{"compound": "Fr2MoAgCl6", "space_group": "#225", "method": "DFT-PBEsol", "volume [Å³/atom]": 27}
{"compound": "ordered LaGe0.5Si0.5", "space_group": "#38", "method": "PET-OMAD-S (machine-learned potential)", "remark": "without LO-TO splitting", "top optical phonon [cm-1]": 237}